Calculated properties

Ca3Au4Zn4 intermetallic (No. 71)
functional: r²SCAN
width of the photon-energy range with hyperbolic dispersion: 0.00 eV
average interband contribution to Im(ε) in the 800–2500 nm range: 42

PdTiO4 (palladium titanium oxide) (No. 65)
functional: r²SCAN
average volume of palladium atoms by Bader partitioning: 10.6 Å³
average volume of titanium atoms by Bader partitioning: 6.9 Å³
average volume of oxygen atoms by Bader partitioning: 11.4 Å³

PuHSe (No. 187)
functional: r²SCAN
worst-axis resistivity scaling figure of merit ρ0 × λ: 512 ×10⁻¹⁶ Ω m²
spin polarization P of the electric current: 100 %

Y2Rh5CuSi2 (yttrium rhodium copper silicide) (No. 127)
functional: r²SCAN
reflectance at 450 nm: 46 %
reflectance at 550 nm: 56 %
reflectance at 633 nm: 62 %
reflectance at 650 nm: 61 %

Sr2BN2I (P21/m)
functional: r²SCAN
formation energy relative to the convex hull: 0.0 meV/atom
cohesive energy Ec: 4.93 eV per atom
mass density: 3.91 g/cc
ΔEf with SOC: -1.489 eV per atom
measured: Sr2BN2I (monoclinic): density = 3.936 g/cm³ (calculated from X-ray cell)

PtIrO4 (platinum iridium oxide) (No. 65)
functional: r²SCAN
density of states at the Fermi energy: 0.32 per eV per atom

MnAu3Te4 (P-43m)
functional: r2SCAN+rVV10
Mn 3d PDOS per atom integrated over occupied states: 5.4
DOS-weighted average of E − EF over occupied Mn 3d states: -3.26 eV
Au 5d PDOS per atom integrated over occupied states: 9.6
DOS-weighted average of E − EF over occupied Au 5d states: -4.61 eV
Te 5s PDOS per atom integrated over occupied states: 1.9
DOS-weighted average of E − EF over occupied Te 5s states: -11.43 eV

RbCeTeSe (No. 160)
functional: r2SCAN+rVV10
modulus of rigidity (G): 18.9 GPa
Young's modulus of elasticity: 47.6 GPa
Poisson's ratio (μ): 0.26
mass density: 4.96 g/cc
hydrostatic bulk modulus: 32.5 GPa
universal elastic anisotropy (AU): 0.86